Computed values

At the WC level, Hf4Si3Ge in Pm shows a DOS within ~0.4 eV of E_F of 0.263 states/eV per atom.
According to SCAN, BiK₂PbSb in Ima2, orthorhombic has a DOS within ~0.4 eV of E_F of 0.465 states/eV per atom.
According to rSCAN, YScSb in P4/nmm has a DOS within ~0.4 eV of E_F of 0.777 states/eV per atom.
At the hybrid DFT (HSE06) level, SrAlO3 in Pm-3m shows a DOS within ~0.4 eV of E_F of 0.514 states/eV per atom and a maximum zone-centre vibrational frequency of the computational cell of 718.9 cm-1.
At the DFT-PBEsol level, RhRu in P4/mmm, tetragonal shows a DOS within ~0.4 eV of E_F of 1.084 states/eV per atom, an isotropic shear modulus μ (Hill approximation) of 202.7 GPa, a Hill Young's modulus E_H of 502.7 GPa, a maximum zone-centre vibrational frequency of the computational cell of 212.6 cm-1, a polycrystalline Poisson's ratio ν (Hill average) of 0.240 and a polycrystalline longitudinal elastic wave velocity v_l of 6.851 km s⁻¹.
At the DFT (r2SCAN) level, AlInIr₆V₄ in I4/mmm, tetragonal shows a DOS within ~0.4 eV of E_F of 0.800 states/eV per atom and a maximum zone-centre vibrational frequency of the computational cell of 319.0 cm-1.
According to r2SCAN+SOC, Mg4ZnCd3In4 in P-43m has a DOS within ~0.4 eV of E_F of 0.349 states/eV per atom.
According to DFT (r2SCAN), AlGa₄InP₂Sb₄ in Cm, monoclinic has a DOS within ~0.4 eV of E_F of 0.060 states/eV per atom, a maximum zone-centre vibrational frequency of the computational cell of 346.7 cm-1 and a mixing energy relative to InGa₂PSb₂ and AlGa₂PSb₂ in the P3m1 structure of 0.705 meV atom⁻¹.
According to SG4, Nb3Rh in Pm-3n has a DOS within ~0.4 eV of E_F of 0.892 states/eV per atom.
According to AM05, W2Ti4C5Si in P3m1 has a DOS within ~0.4 eV of E_F of 0.542 states/eV per atom.
At the DFT-PBEsol level, Cu3CdZn2O6 in P3m1 shows a DOS within ~0.4 eV of E_F of 0.681 states/eV per atom and a largest local spin magnetic moment μ_spin of 0.000 μ_B.
According to DFT-PBEsol, Bi₂IrLiO₆ in R3, rhombohedral has a DOS within ~0.4 eV of E_F of 0.468 states/eV per atom, an isotropic shear modulus μ (Hill approximation) of 39.12 GPa, a Hill Young's modulus E_H of 99.35 GPa, an elastic stiffness coefficient c11 of 167.7 GPa, an elastic stiffness coefficient c12 of 85.97 GPa and an elastic stiffness coefficient c13 of 37.73 GPa.
At the hybrid DFT (HSE06) level, In₃Ni₂Se₆V in P6̄2m, hexagonal shows a DOS within ~0.4 eV of E_F of 0.523 states/eV per atom and a maximum zone-centre vibrational frequency of the computational cell of 319.4 cm-1.
At the WC level, As₅In₆Sb in Cm, monoclinic shows a DOS within ~0.4 eV of E_F of 0.086 states/eV per atom.
At the DFT (r2SCAN) level, Si5C3SnGe in Cm shows a DOS within ~0.4 eV of E_F of 0.202 states/eV per atom, an isotropic shear modulus μ (Hill approximation) of 82.32 GPa, a Hill Young's modulus E_H of 199.8 GPa, a maximum zone-centre vibrational frequency of the computational cell of 819.0 cm-1, a polycrystalline Poisson's ratio ν (Hill average) of 0.214 and a polycrystalline longitudinal elastic wave velocity v_l of 7.235 km s⁻¹.
At the hybrid DFT (HSE06) level, HfIrRuY in I4/mmm, tetragonal shows a DOS within ~0.4 eV of E_F of 0.278 states/eV per atom, an isotropic shear modulus μ (Hill approximation) of 81.95 GPa, a Hill Young's modulus E_H of 211.8 GPa, a maximum zone-centre vibrational frequency of the computational cell of 230.8 cm-1, a mixing energy relative to YHfIr₂ and YHfRu₂ in the P4/mmm structure of -47.02 meV atom⁻¹ and a polycrystalline Poisson's ratio ν (Hill average) of 0.292.
According to rVV10, Pt₂Se₇TeZr₂ in P3m1, trigonal has a DOS within ~0.4 eV of E_F of 0.293 states/eV per atom, an isotropic shear modulus μ (Hill approximation) of 24.06 GPa, a Hill Young's modulus E_H of 60.66 GPa, an elastic stiffness coefficient c11 of 119.3 GPa, an elastic stiffness coefficient c12 of 34.80 GPa and an elastic stiffness coefficient c13 of 22.04 GPa.
According to r2SCAN+rVV10, TeV₂ in P4/nmm, tetragonal has a DOS within ~0.4 eV of E_F of 0.770 states/eV per atom.
According to AM05, BGaTi in P6̄m2, hexagonal has a DOS within ~0.4 eV of E_F of 0.228 states/eV per atom.
At the hybrid DFT (HSE06) level, A15 PtTi₃ shows a DOS within ~0.4 eV of E_F of 0.859 states/eV per atom.
According to DFT (LDA), Au₂CuIn₆Pd₃ in R3̄, rhombohedral has a DOS within ~0.4 eV of E_F of 0.393 states/eV per atom and a mixing energy relative to PdAuIn₂ and PdCuIn₂ in the P3̄m1 structure of 9.142 meV atom⁻¹.
According to PBEsol+SOC, Mg3Y2Mn in P4/mmm has a DOS within ~0.4 eV of E_F of 0.979 states/eV per atom, a largest local spin magnetic moment μ_spin of 3.624 μ_B and a maximum magnitude of the site-projected orbital moment of 0.020 μ_B.
At the DFT (r2SCAN) level, B₈MnW₃ in Fmmm, orthorhombic (remark: not the ground state) shows a DOS within ~0.4 eV of E_F of 0.370 states/eV per atom, a spin polarization around the Fermi energy of 9.28 %, a maximum zone-centre vibrational frequency of the computational cell of 863.4 cm-1 and a largest local spin magnetic moment μ_spin of 3.705 μ_B.
According to HISS, CaP₄Sr₇ in R3m, rhombohedral has a DOS within ~0.4 eV of E_F of 0.383 states/eV per atom.
According to optB88-vdW, CoGaHgNi in Pmmm, orthorhombic has a DOS within ~0.4 eV of E_F of 0.741 states/eV per atom.
According to rev-vdW-DF2, Hf2SiAsTe2 in P-4m2 has a DOS within ~0.4 eV of E_F of 0.249 states/eV per atom.
At the HISS level, AgCuBi in F-43m shows a DOS within ~0.4 eV of E_F of 0.313 states/eV per atom.
According to DFT (r2SCAN), ScCuAl2 in C2/m has a DOS within ~0.4 eV of E_F of 0.481 states/eV per atom and a maximum zone-centre vibrational frequency of the computational cell of 376.8 cm-1.
According to vdW-DF3-opt1, Mo₃Si₂Ti in Fmm2, orthorhombic has a DOS within ~0.4 eV of E_F of 0.825 states/eV per atom and a mixing energy relative to Ti₂Si and Mo₂Si in the I4/mcm structure of -36.42 meV atom⁻¹.
At the HISS level, Ga₄In₂La₂PdPt in C222, orthorhombic shows a DOS within ~0.4 eV of E_F of 0.357 states/eV per atom and a mixing energy relative to LaPdInGa₂ and LaPtInGa₂ in the I4̄m2 structure of -1.268 meV atom⁻¹.
According to r2SCAN+rVV10, C₆Ge₅Pb₃ in Cm, monoclinic has a DOS within ~0.4 eV of E_F of 0.230 states/eV per atom.
According to OFR2, MnRu in P4/mmm has a DOS within ~0.4 eV of E_F of 1.114 states/eV per atom and a largest local spin magnetic moment μ_spin of 2.100 μ_B.